Ni7Sn3 [C2/m] / PBEsol+DMFT / long-time d-shell moment in the paramagnet (maximum over sites): 0.086 Bohr magnetons / maximum instantaneous local moment of a d shell: 0.983 Bohr magnetons / mass enhancement factor: 1.420
MoW₅ [#123] / PBEsol+DMFT / long-time d-shell moment in the paramagnet (maximum over sites): 0.037 Bohr magnetons / maximum instantaneous local moment of a d shell: 1.716 Bohr magnetons / mass enhancement factor: 1.018
BrF₃K₂Pd [#38] / PBEsol+DMFT / long-time d-shell moment in the paramagnet (maximum over sites): 0.019 Bohr magnetons / maximum instantaneous local moment of a d shell: 0.782 Bohr magnetons
CuNi₄Pt₃ [#139], 10 GPa / PBEsol+DMFT / long-time d-shell moment in the paramagnet (maximum over sites): 0.282 Bohr magnetons / maximum instantaneous local moment of a d shell: 1.043 Bohr magnetons / mass enhancement factor: 1.652